Calculated properties

rev-vdW-DF2 run on CH3CH(CH2)CH3 transfer from adsorbed Al(CH3CH(CH2)CH3)(Cp) to the Al/Ir-terminated IrAl(110) surface leaving adsorbed Al(Cp) (remark: this method missed its lab check; no saddle, as the path falls straight to the products) finished: proposed-path barrier height above the adsorbed initial state = 1.26 eV
rev-vdW-DF2 run on reaction Ti(N(CH3)2)2(NH3)Cl* → Ti(N(CH3)2)2Cl* + NH3* on N/Ti-terminated TiN(100) (remark: this method missed its lab check; no saddle was found on the path) finished: proposed-path barrier height above the adsorbed initial state = 0.32 eV
optB88-vdW//rev-vdW-DF2 run on decomposition of surface-bound O3 to surface-bound O2 and O on Ru(0001) already carrying 9.8 O adatoms per nm², in-plane cell area 1.02 nm² (remark: the same calculation in rev-vdW-DF2 missed its lab check on clean surfaces' barriers; an adsorbed state may be short-lived; it may split as it lands; no saddle was found on the path) finished: proposed-path barrier height above the adsorbed initial state = 0.00 eV
r²SCAN+rVV10//rev-vdW-DF2 run on SiH2 transfer from adsorbed cyclo[CH(SiH2)CHCHCHCH] to the Si-terminated (10-11) surface of hexagonal MoSi2 to leave adsorbed Cp (remark: the same calculation in rev-vdW-DF2 missed its lab check; no saddle was found on the path) finished: proposed-path barrier height above the adsorbed initial state = 0.95 eV
optB88-vdW//rev-vdW-DF2 run on the reaction SiHCl2* → SiHCl* + Cl* on Si-terminated PtSi(011) (axes b < a < c) (remark: the same calculation in rev-vdW-DF2 missed its lab check; no saddle was found on the path) finished: proposed-path barrier height above the adsorbed initial state = 0.34 eV
optB88-vdW//rev-vdW-DF2 run on the reaction IrH(PF3)4* → IrH(PF3)3* + PF3* on Ir(111) (remark: the same calculation in rev-vdW-DF2 missed its lab check; no saddle, as the path falls straight to the products; further bonds break past the saddle) finished: proposed-path barrier height above the adsorbed initial state = 0.19 eV, Ea,app along the proposed path (gas-phase reactant as reference) = -0.70 eV
RPBE//rev-vdW-DF2 run on bond-breaking step that turns adsorbed CH3N(C)CH2CH2N(CH)CH3 into adsorbed CH3N(C)CH2CH2N(C)CH3 plus hydrogen adatom on Al/Co-terminated CoAl(110) (remark: no saddle was found on the path; the top lies below the separated reactants or products) finished: proposed-path barrier height above the adsorbed initial state = -0.08 eV
RPBE//rev-vdW-DF2 run on dissociation of adsorbed Mo(CO)4 into adsorbed Mo(CO)3 and CO on the Si-terminated Mo3Si(110) surface (remark: no saddle, as the path falls straight to the products) finished: proposed-path barrier height above the adsorbed initial state = 0.54 eV
r²SCAN+rVV10//rev-vdW-DF2 run on loss of one O atom from adsorbed O3 to the Rh(211) surface, leaving O2* and O* (remark: the same calculation in rev-vdW-DF2 missed its lab check; it probably has a faster way to split; no saddle, as the path falls straight to the products; the slab's lower magnetic state isn't used; the top lies below the separated reactants or products) finished: proposed-path barrier height above the adsorbed initial state = -0.17 eV, Ea,app along the proposed path (gas-phase reactant as reference) = -3.54 eV
rev-vdW-DF2 run on reaction AlH3(N(CH3)3)* → AlH3* + N(CH3)3* on Al-terminated RuAl(100) precovered with 1.9 tmm per nm², 1.07 nm² cell, tmm: trimethylenemethane (remark: this method missed its lab check on clean surfaces' barriers; no saddle was found on the path) finished: proposed-path barrier height above the adsorbed initial state = 0.92 eV, Ea,app along the proposed path (gas-phase reactant as reference) = -1.23 eV, difference in the proposed energy profile's maximum, precovered minus clean surface, with the gas phase as energy zero = 0.13 eV
RPBE//rev-vdW-DF2 run on loss of one H atom from adsorbed SiHI3 to the Cu(111) surface, leaving SiI3* and H* (remark: it probably has a faster way to split; no saddle was found on the path; further bonds break past the saddle; the reactant is unbound in this method, so this means little; the top lies below the separated reactants or products) finished: proposed-path barrier height above the adsorbed initial state = -0.24 eV
RPBE//rev-vdW-DF2 run on the reaction MoF6* → MoF5* + F* on Mo(110) precovered with 10.7 H per nm², 1.12 nm² cell (remark: a bond is so stretched that an adsorbate may be little more than its pieces; an adsorbed state may be short-lived; a ligand has nearly left the adsorbed molecule; the barrier may be too low, as DFT didn't follow the whole path; no saddle was found on the path; the top lies below the separated reactants or products) finished: proposed-path barrier height above the adsorbed initial state = -0.01 eV
RPBE//rev-vdW-DF2 run on Al(C2H5)3* dissociation to Al(C2H5)2* and C2H5* on Al–Ni-terminated NiAl(110) with an adlayer of 12.8 Al atoms nm⁻², in-plane cell area 0.94 nm² (remark: an adsorbed state may be short-lived; no saddle, as the path falls straight to the products) finished: proposed-path barrier height above the adsorbed initial state = 0.05 eV
optB88-vdW//rev-vdW-DF2 run on elementary step Co(PF3)2* → Co(PF3)* + PF3* on CoSi(100) with mixed Co/Si termination (remark: the same calculation in rev-vdW-DF2 missed its lab check; a bond is so stretched that an adsorbate may be little more than its pieces; no saddle, as the path falls straight to the products; the top lies below the separated reactants or products) finished: proposed-path barrier height above the adsorbed initial state = -0.01 eV
optB88-vdW//rev-vdW-DF2 run on reaction SiFCH3* → SiCH3* + F* on Ru/Si-terminated CsCl-type RuSi(110) (remark: the same calculation in rev-vdW-DF2 missed its lab check; no saddle, and the path may rise further; the top lies below the separated reactants or products) finished: proposed-path barrier height above the adsorbed initial state = 0.61 eV
r²SCAN+rVV10//rev-vdW-DF2 run on reaction Al(CH3CH(CH2)CH3)2(CH2CHCH2)* → Al(CH3CH(CH2)CH3)(CH2CHCH2)* + CH3CH(CH2)CH3* on Al/Rh-terminated RhAl(110) (remark: the same calculation in rev-vdW-DF2 missed its lab check; a bond is so stretched that an adsorbate may be little more than its pieces; no saddle was found on the path) finished: proposed-path barrier height above the adsorbed initial state = 0.24 eV
r²SCAN+rVV10//rev-vdW-DF2 run on Br loss from SiHBr2* to give SiHBr* and Br* on Si-terminated C49-TiSi2(021) (a axis shortest, b axis longest) (remark: the same calculation in rev-vdW-DF2 missed its lab check; the surface itself rearranges; no saddle, as the path falls straight to the products) finished: proposed-path barrier height above the adsorbed initial state = 0.18 eV
rev-vdW-DF2 run on scission of SiCl2CH2CHCH2* into SiClCH2CHCH2* and Cl* on the (011) face of IrSi terminated by Si (axes b < a < c) (remark: this method missed its lab check; no saddle was found on the path; the top lies below the separated reactants or products) finished: proposed-path barrier height above the adsorbed initial state = -0.01 eV
rev-vdW-DF2 run on reaction Sc(Me-amd)(Cp)* → Sc(Cp)* + Me-amd* on Al/Sc-terminated Al3Sc(111), Me-amd: N,N'-dimethylacetamidinate (remark: this method missed its lab check; no saddle, and the path may rise further) finished: proposed-path barrier height above the adsorbed initial state = 0.64 eV
optB88-vdW//rev-vdW-DF2 run on the reaction SiHF3* → SiF3* + H* on W(110) (remark: the same calculation in rev-vdW-DF2 missed its lab check; it probably has a faster way to split; no saddle was found on the path) finished: proposed-path barrier height above the adsorbed initial state = 0.05 eV, Ea,app along the proposed path (gas-phase reactant as reference) = -0.23 eV
r²SCAN+rVV10//rev-vdW-DF2 run on step Ni(CH3N(CH2)CH2CH2N(CH3)CH3)Cl2* → NiCl2* + CH3N(CH2)CH2CH2N(CH3)CH3* on the Ni/Si-terminated NiSi(111) surface (remark: the same calculation in rev-vdW-DF2 missed its lab check; the barrier may be far too high, as the path may not begin at the reactant's lowest pose; no saddle, as the path falls straight to the products) finished: proposed-path barrier height above the adsorbed initial state = 0.39 eV
r²SCAN+rVV10//rev-vdW-DF2 run on reaction SiI4* → SiI3* + I* on Si-terminated ZrSi2(021) (axes c < a < b) (remark: the same calculation in rev-vdW-DF2 missed its lab check; the barrier may be far too high, as the path may not begin at the reactant's lowest pose; it probably has a faster way to split; no saddle, as the path falls straight to the products) finished: proposed-path barrier height above the adsorbed initial state = 0.62 eV, Ea,app along the proposed path (gas-phase reactant as reference) = -0.88 eV
RPBE//rev-vdW-DF2 run on reaction Al(CH3CH(CH2)CH3)(Cp)* → Al(CH3CH(CH2)CH3)* + (Cp)* on Al-terminated γ-TiAl(110) (remark: no saddle, as the path falls straight to the products) finished: proposed-path barrier height above the adsorbed initial state = 0.10 eV
optB88-vdW//rev-vdW-DF2 run on reaction AlCpCl* → AlCl* + (Cp)* on Al-terminated θ-CuAl2(001) (remark: the same calculation in rev-vdW-DF2 missed its lab check; no saddle was found on the path) finished: proposed-path barrier height above the adsorbed initial state = 0.12 eV
RPBE//rev-vdW-DF2 run on reaction Rh(CH3NC(CH2)NCH3)* → Rh* + CH3NC(CH2)NCH3* on Si-terminated MnP-type RhSi(011) (axes b < a < c) (remark: no saddle was found on the path; the top lies below the separated reactants or products) finished: proposed-path barrier height above the adsorbed initial state = 0.59 eV
rev-vdW-DF2 run on the reaction chain-C6* → CCCCC* + C* on Si-terminated NiSi2(111), chain-C6: a chain of bare carbon atoms (remark: this method missed its lab check; the surface itself rearranges; no saddle, and the path may rise further; the top lies below the separated reactants or products) finished: proposed-path barrier height above the adsorbed initial state = 1.55 eV
RPBE//rev-vdW-DF2 run on the reaction Ta(N(CH3)2)3(NH)* → Ta(N(CH3)2)2(NH)* + N(CH3)2* on N-terminated ε-TaN(10-11) (remark: no saddle was found on the path) finished: proposed-path barrier height above the adsorbed initial state = 0.36 eV
r²SCAN+rVV10//rev-vdW-DF2 run on SiH3SiHSiH3* dissociation to SiH3SiH* + SiH3* on Si-terminated WSi2(112) (tetragonal phase) (remark: the same calculation in rev-vdW-DF2 missed its lab check; no saddle, as the path falls straight to the products) finished: proposed-path barrier height above the adsorbed initial state = 0.40 eV
r²SCAN+rVV10//rev-vdW-DF2 run on Co–ring bond cleavage on Si-terminated CoSi2(111) (Co(cyclo[CCHCHCHCH])* → Co* + cyclo[CCHCHCHCH]*) (remark: the same calculation in rev-vdW-DF2 missed its lab check; no saddle was found on the path) finished: proposed-path barrier height above the adsorbed initial state = 1.00 eV
r²SCAN+rVV10//rev-vdW-DF2 run on dissociation of adsorbed SiHI2 into SiHI* and I* on Si-terminated TaSi2(10-12) (remark: the same calculation in rev-vdW-DF2 missed its lab check; no saddle, as the path falls straight to the products) finished: proposed-path barrier height above the adsorbed initial state = 0.07 eV
optB88-vdW//rev-vdW-DF2 run on loss of one H atom from adsorbed SiH2 to the Co(0001) surface, leaving SiH* and H* (remark: the same calculation in rev-vdW-DF2 missed its lab check; no saddle was found on the path) finished: proposed-path barrier height above the adsorbed initial state = 0.40 eV